- displacement of one H₂O from [Cu(CN)(H₂O)₃] by CN⁻ to yield [Cu(CN)₂(H₂O)₂]⁻ in water, ligand, in any protonation state: cyanide: PBE0-D3(BJ)/SMD//B3LYP-D4 with 12 explicit outer waters (remark: the same calculation in ωB97M-V/SMD missed its lab check; the method's mean absolute error on like measurements is 3.3 log units) log10 of the binding constant at 25 °C 13.2
- the aqueous equilibrium [In(C5H7O2)(H2O)4]²⁺ + C5H7O2⁻ ⇌ [In(C5H7O2)2(H2O)2]⁺ + 2 H2O, ligand, in any protonation state: acetylacetonate: LC-ωPBE-D3(BJ)/SMD//B3LYP-D4 with no outer waters (remark: the same calculation in ωB97M-V/SMD missed its lab check; the method's mean absolute error on like measurements is 10.4 log units; a structure keeps a stray imaginary mode) log10 of the binding constant at 25 °C 18.0
- solution equilibrium [Sc(H₂O)₇]^3+ + C₁₀H₁₂N₂O₈^4- <=> [Sc(C₁₀H₁₂N₂O₈)(H₂O)]^- + 6 H₂O (water as solvent), ligand, in any protonation state: ethylenediaminetetraacetate: r²SCAN-D4/SMD//B3LYP-D4 with no outer waters (remark: the same calculation in ωB97M-V/SMD missed its lab check; the method's mean absolute error on like measurements is 10.1 log units) log10 of the binding constant at 25 °C 62.3
- ligand substitution [Ga(H₂PO₄)₂(H₂O)₄]⁺ + H₂PO₄⁻ → [Ga(H₂PO₄)₃(H₂O)₃] + H₂O in aqueous solution, ligand, in any protonation state: phosphate: ωB97M-V/SMD//B3LYP-D4 with no outer waters (remark: this method missed its lab check; the method's mean absolute error on like measurements is 9.3 log units; a structure keeps a stray imaginary mode) log10 of the binding constant at 25 °C 9.0, standard Gibbs energy of reaction at 25 °C -51.6 kJ/mol
- solution equilibrium [Cr(C₂H₈NO)(OH)(H₂O)₄]^3+ + C₂H₇NO <=> [Cr(C₂H₇NO)(C₂H₈NO)(OH)(H₂O)₂]^3+ + 2 H₂O with water as the solvent, ligand, in any protonation state: ethanolamine: ωB97M-V/SMD//B3LYP-D4 with no outer waters (remark: this method missed its lab check; the method's mean absolute error on like measurements is 9.3 log units) log10 of the binding constant at 25 °C 8.6, standard Gibbs energy of reaction at 25 °C -49.3 kJ/mol
- substitution of H₂O in [Fe(H₂O)₆]²⁺ by Br⁻ to give [FeBr(H₂O)₅]⁺ in water: PBE0-D3(BJ)/SMD//B3LYP-D4 with no outer waters (remark: the same calculation in ωB97M-V/SMD missed its lab check; the method's mean absolute error on like measurements is 10.0 log units) log10 of the binding constant at 25 °C 6.7
- ligand-exchange equilibrium [Ce(H₂O)₈]³⁺ + C₉H₆NO⁻ ⇄ [Ce(C₉H₆NO)(H₂O)₆]²⁺ + 2 H₂O in aqueous medium, ligand, in any protonation state: 8-hydroxyquinolinate: PBE0-D3(BJ)/SMD//B3LYP-D4 with no outer waters (remark: the same calculation in ωB97M-V/SMD missed its lab check; the method's mean absolute error on like measurements is 10.0 log units) log10 of the binding constant at 25 °C 14.5
- aqueous complexation reaction [NiBr(H₂O)₅]⁺ + Br⁻ = [NiBr₂(H₂O)₄]⁰ + H₂O: r²SCAN-D4/SMD//B3LYP-D4 with 12 explicit outer waters (remark: the same calculation in ωB97M-V/SMD missed its lab check; the method's mean absolute error on like measurements is 2.9 log units) log10 of the binding constant at 25 °C -2.8
- ligand substitution [Cd(H₂PO₄)(H₂O)₅]⁺ + H₂PO₄⁻ → [Cd(H₂PO₄)₂(H₂O)₄] + H₂O in aqueous solution, ligand, in any protonation state: phosphate: PBE0-D3(BJ)/SMD//B3LYP-D4 with 12 explicit outer waters (remark: the same calculation in ωB97M-V/SMD missed its lab check; the method's mean absolute error on like measurements is 3.3 log units) log10 of the binding constant at 25 °C 0.1
- aqueous [Ga(C₃H₂O₄)₂(H₂O)₂]⁻ + C₃H₂O₄²⁻ ⇌ [Ga(C₃H₂O₄)₃]³⁻ + 2 H₂O, ligand, in any protonation state: malonate: ωB97M-V/SMD//B3LYP-D4 with 12 explicit outer waters (remark: this method missed its lab check; the method's mean absolute error on like measurements is 2.5 log units) log10 of the binding constant at 25 °C -1.6, standard Gibbs energy of reaction at 25 °C 8.8 kJ/mol
- ligand-exchange equilibrium [Ce(H₂O)₈]³⁺ + C₃H₆NO₃⁻ ⇄ [Ce(C₃H₆NO₃)(H₂O)₆]²⁺ + 2 H₂O in aqueous medium, ligand, in any protonation state: L-serinate: ωB97M-V/SMD//B3LYP-D4 with no outer waters (remark: this method missed its lab check; the method's mean absolute error on like measurements is 9.3 log units) log10 of the binding constant at 25 °C 11.1, standard Gibbs energy of reaction at 25 °C -63.4 kJ/mol
- aqueous complex formation ([Co(H₂O)₆]^2+ + C₅H₇NO₄^2- = [Co(C₅H₇NO₄)(H₂O)₃] + 3 H₂O), ligand, in any protonation state: L-glutamate: ωB97M-V/C-PCM//B3LYP-D4 with no outer waters (remark: the same calculation in ωB97M-V/SMD missed its lab check) log10 of the binding constant at 25 °C 27.7
- the aqueous equilibrium [Ni(C3H4N2)2(H2O)4]²⁺ + C3H4N2 ⇌ [Ni(C3H4N2)3(H2O)3]²⁺ + H2O, ligand, in any protonation state: imidazole: r²SCAN-D4/SMD//B3LYP-D4 with no outer waters (remark: the same calculation in ωB97M-V/SMD missed its lab check; the method's mean absolute error on like measurements is 10.1 log units) log10 of the binding constant at 25 °C 1.9
- the aqueous equilibrium [Au(C2H3N3)(OH)] + C2H2N3⁻ ⇌ [Au(C2H2N3)2]⁻ + H2O, ligand, in any protonation state: 1,2,4-triazole: PBE0-D3(BJ)/SMD//B3LYP-D4 with no outer waters (remark: the same calculation in ωB97M-V/SMD missed its lab check; the method's mean absolute error on like measurements is 10.0 log units) log10 of the binding constant at 25 °C 15.2
- displacement of 2 H₂O from [Hg(NH₂OH)(H₂O)₅]²⁺(aq) by NH₂OH(aq) to form [Hg(NH₂OH)₂(H₂O)₃]²⁺(aq), ligand, in any protonation state: hydroxylamine: PBE0-D3(BJ)/SMD//B3LYP-D4 with no outer waters (remark: the same calculation in ωB97M-V/SMD missed its lab check; the method's mean absolute error on like measurements is 10.0 log units) log10 of the binding constant at 25 °C 10.3
- [Bi(C₆H₄O₂)(H₂O)₃]^+ + C₆H₄O₂^2- = [Bi(C₆H₄O₂)₂]^- + 3 H₂O (aqueous), ligand, in any protonation state: catecholate: LC-ωPBE-D3(BJ)/SMD//B3LYP-D4 with no outer waters (remark: the same calculation in ωB97M-V/SMD missed its lab check; the method's mean absolute error on like measurements is 10.4 log units) log10 of the binding constant at 25 °C 32.5
- the aqueous equilibrium [Ni(C2H4NO2)2(H2O)2] + C2H4NO2⁻ ⇌ [Ni(C2H4NO2)3]⁻ + 2 H2O, ligand, in any protonation state: glycinate: r²SCAN-D4/SMD//B3LYP-D4 with no outer waters (remark: the same calculation in ωB97M-V/SMD missed its lab check; the method's mean absolute error on like measurements is 10.1 log units) log10 of the binding constant at 25 °C 9.6
- anation of [V(H₂O)₆]³⁺ by H₂PO₄⁻ in aqueous medium to yield [V(H₂PO₄)(H₂O)₅]²⁺ and H₂O, ligand, in any protonation state: phosphate: PBE0-D3(BJ)/SMD//B3LYP-D4 with no outer waters (remark: the same calculation in ωB97M-V/SMD missed its lab check; the method's mean absolute error on like measurements is 10.0 log units) log10 of the binding constant at 25 °C 12.1
- the aqueous equilibrium [Ti(H2O)6]³⁺ + C6H5O7³⁻ ⇌ [Ti(C6H6O7)(OH)(H2O)2] + 3 H2O, ligand, in any protonation state: citrate: PBE0-D3(BJ)/SMD//B3LYP-D4 with no outer waters (remark: the same calculation in ωB97M-V/SMD missed its lab check; the method's mean absolute error on like measurements is 10.0 log units) log10 of the binding constant at 25 °C 35.2
- aqueous [Al(C₃H₂O₄)₂(H₂O)₂]⁻ + C₃H₂O₄²⁻ ⇌ [Al(C₃H₂O₄)₃]³⁻ + 2 H₂O, ligand, in any protonation state: malonate: r²SCAN-D4/SMD//B3LYP-D4 with no outer waters (remark: the same calculation in ωB97M-V/SMD missed its lab check; the method's mean absolute error on like measurements is 10.1 log units) log10 of the binding constant at 25 °C 12.5
- ligand-exchange equilibrium [Ce(H₂O)₈]³⁺ + C₅HF₆O₂⁻ ⇄ [Ce(C₅HF₆O₂)(H₂O)₆]²⁺ + 2 H₂O in aqueous medium, ligand, in any protonation state: hexafluoroacetylacetonate: PBE0-D3(BJ)/SMD//B3LYP-D4 with no outer waters (remark: the same calculation in ωB97M-V/SMD missed its lab check; the method's mean absolute error on like measurements is 10.0 log units) log10 of the binding constant at 25 °C 6.2
- complex formation equilibrium NH₃ + [Sn(H₂O)₅]²⁺ ⇌ [Sn(NH₃)(H₂O)₄]²⁺ + H₂O in aqueous medium: DLPNO-CCSD(T)/CBS//B3LYP-D4 plus ωB97M-V/SMD solvation with no outer waters (remark: the same calculation in ωB97M-V/SMD missed its lab check; the method's mean absolute error on like measurements is 9.5 log units) log10 of the binding constant at 25 °C 6.2
- the aqueous equilibrium [NiI(H2O)5]⁺ + I⁻ ⇌ [NiI2(H2O)4] + H2O: PBE0-D3(BJ)/SMD//B3LYP-D4 with 12 explicit outer waters (remark: the same calculation in ωB97M-V/SMD missed its lab check; the method's mean absolute error on like measurements is 3.3 log units) log10 of the binding constant at 25 °C -2.2
- the aqueous equilibrium [Ba(H2O)9]²⁺ + F⁻ ⇌ [BaF(H2O)7]⁺ + 2 H2O: PBE0-D3(BJ)/SMD//B3LYP-D4 with 12 explicit outer waters (remark: the same calculation in ωB97M-V/SMD missed its lab check; the method's mean absolute error on like measurements is 3.3 log units) log10 of the binding constant at 25 °C 4.0